Computed values

- the aqueous equilibrium [VO2(C2H4O2)(H2O)3]⁺ + C2H4O2 ⇌ [VO2(C2H4O2)2(H2O)2]⁺ + H2O, ligand, in any protonation state: acetate: r2SCAN-D4/SMD//B3LYP-D4 with no outer waters (remark: not checked against measurements, and ωB97M-V/SMD's mean absolute error on binding constants is 9.3 log units) log_10 K (25 °C) -2.1
- MgZn7Se8 [F-43m], interstitial Pt, an ordered alloy, with the pure elements as reservoirs: rev-vdW-DF2 with HSE06 band edges (remark: a lower state may be missing; not checked against measurements) defect formation enthalpy with the Fermi energy at midgap 2.19 eV, thermodynamically stable charge state at EF = E_VBM + Eg/2 0.00 e
- diamond-cubic Ge [Fd-3m], Pt on Ge's site, at the measured lattice, charge +1, spin 1/2, about C3v symmetry, nucleus: Ge with 4 Ge at 2.45 Å, 6.14 Å from the atom with the most spin, mean of 3 alike: HSE (remark: sensitive to the k-mesh; rough, as it's sensitive to the k-mesh; the isotropic part lacks core polarization) isotropic hyperfine coupling A_iso of the ⁷³Ge nucleus -15.5 MHz, uniaxial part (A∥ − A_iso)/2 of the Ge-73 hyperfine tensor -1.34 MHz
- m-HfO2, Al-vacancy pair (Al(Hf)–V(O)), 3-coordinate O site, mean O–Hf bond length 2.08 Å, spin-only moments 1 μB (charge +2) and 0 μB (charge +1), charge +1 in a higher-lying local minimum: r²SCAN (remark: one charge would lose its carrier to a band; the host also self-traps holes; such energies were too low in their lab check) vertical valence-band-to-defect transition energy, initial charge +2 1.34 eV
- diffusion of the pair of substitutional O and a vacancy on N sites along the Σ13 (510)[001] symmetric tilt grain boundary in rock-salt TiN: RPBE (remark: not checked against measurements) E_seg relative to the same defect in bulk TiN (negative = bound) -0.40 eV
- beta-Si3N4 [P63/m], C on Si's site next to Hf on Si's site, charge +1, spin 1/2, about C1 symmetry, nucleus: N with 2 Si at 1.70 to 1.71 Å and 1 Hf at 1.99 Å, 2.67 Å from the atom with the most spin: r2SCAN on HSE06 geometries (remark: in a test radical the isotropic part was over 25% off the all-electron value) a_iso(¹⁴N) 13.2 MHz, ¹⁴N dipolar HFCC A_dip (A∥ = A_iso + 2A_dip) 7.07 MHz
- amorphous-phase Ga2O3, O atom (bonded to 3 Ga; 3.26 Å from the defect) at interstitial H (charge -1; as a hydroxyl; nearest metals Ga at 2.4 Å, Ga at 2.5 Å, Ga at 2.7 Å, Ga at 3.3 Å and Ga at 3.3 Å): r²SCAN (remark: such values missed their lab check; a learned potential made the glass; metals trap two of the electrons; includes a lasting rearrangement of the glass) C_Q(¹⁷O) 5.90 MHz, electric field gradient asymmetry parameter 0.32
- In on Hf's site near the interface of amorphous HfO2 on amorphous InGaZn4O7, 2.6 Å into the amorphous HfO2 from interface 1, at a site bonded to 7 O, Fermi level at the VBM of amorphous InGaZn4O7, against tetragonal In and hcp Hf: r²SCAN (remark: one site in one model; includes a wider rearrangement of the stack; not checked against measurements) E_form(q = -1) 8.05 eV